## O* on Ru(101̄1), O coverage 10.6 atoms/nm² (7 per cell), most weakly bound adatom at its most stable site, the rest staying adsorbed
rev-vdW-DF2 results
z(O) − z(top atoms of clean surface): 1.03 Å
d_min(O–Ru): 2.04 Å
distance from O to its nearest O neighbor in the adlayer: 2.96 Å
QTAIM charge of O: -0.79 e

## oxygen interstitial in the subsurface region of ZrSi₂(021) (Si-terminated), axes c < a < b, the most weakly bound atom of an adsorbed layer of 9.8 O atoms/nm² (6 per cell), with the others left on the surface, most stable site 2.58 to 5.16 Å deep
rev-vdW-DF2 results
z(O) − z(top atoms of clean surface): -4.64 Å
d_min(O–Si): 1.66 Å
d_min(O–Zr): 2.11 Å
distance from O to its nearest O neighbor in the adlayer: 5.12 Å
QTAIM charge of O: -1.50 e

## oxygen interstitial in the subsurface region of RuAl(100) (Al-terminated), 5.6 O/nm² adlayer (4 per cell), weakest-bound atom placed in its most stable position 2.15 to 4.3 Å beneath the surface, all others adsorbed
rev-vdW-DF2 results
z(O) − z(top atoms of clean surface): -2.61 Å
d_min(O–Al): 1.80 Å
d_min(O–Ru): 2.22 Å
distance from O to its nearest O neighbor in the adlayer: 4.95 Å
QTAIM charge of O: -1.40 e

## interstitial O just below the surface of Mo/Si-terminated tetragonal MoSi₂(110), 1.9 O atoms/nm², lowest-energy site 2.15–4.3 Å below the surface
rev-vdW-DF2 results
z(O) − z(top atoms of clean surface): -3.36 Å
d_min(O–Si): 1.80 Å
d_min(O–Mo): 2.07 Å
QTAIM charge of O: -1.60 e